| Formula | Symmetry | System | Functional | Remark | E_form [eV/atom] | lab value |
|---|---|---|---|---|---|---|
| HfCoNiSi₂ | C2/m | - | r²SCAN+rVV10 | doubtful: it includes the strain energy of another functional's geometry | -0.73 | - |
| CdZn₃Se₄ | P4̄3m | - | PET-OMat-S (machine-learned potential) | - | -0.68 | - |
| Sb₄Se₃Te₃ | C2/m | - | DFT (PBEsol) | - | -0.18 | - |
| CaZrSb₂ | R3̄m | - | SevenNet-0 (machine-learned potential) | - | -0.85 | - |
| In₄GaP₅ | R3m | - | r²SCAN+D3(BJ)-ATM | - | -0.37 | - |
| GePtS₂Se₂ | P2/m | free-standing 2D crystal, 1 monolayer | rVV10 | - | -0.26 | - |
| 1T-TiSe₂ | - | free-standing 2D crystal, 1 monolayer | PET-OMAD-S (machine-learned potential) | doubtful: it includes the strain energy of another functional's geometry | -1.12 | - |
| SnPtS2Se2 | Pm | sheet, 1 layer | PET-OMat-S+D3(BJ) (machine-learned potential) | - | -0.33 | - |
| Sc2InN3 | Immm | - | PET-OMat-S (machine-learned potential) | - | -1.19 | - |
| Sr2RuSnO6 | I4/m | - | TPSS | not the ground state; doubtful: it includes the strain energy of another functional's geometry | -2.05 | - |
| In₃TeSeS | P3m1 | - | DFT (PBEsol) | - | -0.37 | - |
| LaYO2H2 | P4/nmm | - | MACE-MPA-0 (machine-learned potential) | - | -2.36 | - |
| Al₃GaTe₂Se₂ | P3m1 | - | PET-OMat-S+D3(BJ) (machine-learned potential) | - | -0.45 | - |
| FeCo₂ | P3̄m1 | - | revPBE | doubtful: it includes the strain energy of another functional's geometry | 0.07 | - |
| ReW3S4Se4 | R3m | - | DFT-LDA | doubtful: it includes the strain energy of another functional's geometry | -0.67 | - |
| Y₃Sc₄N₇ | R3m | - | RPBE | doubtful: it includes the strain energy of another functional's geometry | -1.83 | - |
| MgCd₄HgSe₆ | Cm | - | DFT (PBEsol) | - | -0.60 | - |
| Ni₂AgTe₄ | Fd3̄m | - | MACE-MPA-0 (machine-learned potential) | - | -0.17 | - |
| corundum-type In₂O₃ | R3̄c | - | DFT (PBE) | doubtful: it includes the strain energy of another functional's geometry | -1.52 | formation enthalpy = -925.92 kJ/mol (α, 298 K) |
| alpha-quartz GeO₂ | - | - | LAK | doubtful: it includes the strain energy of another functional's geometry | -1.80 | formation enthalpy = -551 kJ/mol (hexagonal, 298 K) |
| CuPt-ordered InGaSb₂ | - | - | DFT (PBE) | - | -0.12 | - |
| TaMoS₄ | Pmmn | - | PBE+D3(BJ) | - | -1.08 | - |
| ScCdInO₄ | R3m | - | DFT-LDA | doubtful: it includes the strain energy of another functional's geometry | -2.28 | - |
| VMo₂GeSi₅ | Cm | - | SevenNet-0 (machine-learned potential) | - | -0.46 | - |
| ZrSnS2Se2 | Pm | sheet, 1 layer | PET-MAD-S 1.6 (machine-learned potential) | doubtful: it includes the strain energy of another functional's geometry | -1.02 | - |
| Sb₂Ge₃O₉ | P6₃/m | free-standing 2D crystal, 1 monolayer | DFT-LDA | - | -1.56 | - |
| NbTi₃O₈ | Cmmm | - | SevenNet-l3i5 (machine-learned potential) | - | -2.87 | - |
| Ba₂TiSnO₆ | P4mm | - | DFT-LDA | - | -3.04 | - |
| SnSiGe₂ | R3m | - | DFT (PBE) | doubtful: it includes the strain energy of another functional's geometry | 0.09 | - |
| zinc blende GaN | F4̄3m | - | r2SCAN meta-GGA | doubtful: it includes the strain energy of another functional's geometry | -0.60 | GaN (P63mc): formation enthalpy = -160 kJ/mol |
| Ge₃SiO₈ | P2/m | - | DFT (PBEsol) | - | -1.99 | - |
| In₃GaAl₂As₂Sb₄ | Cm | - | revPBE | doubtful: it includes the strain energy of another functional's geometry | -0.20 | - |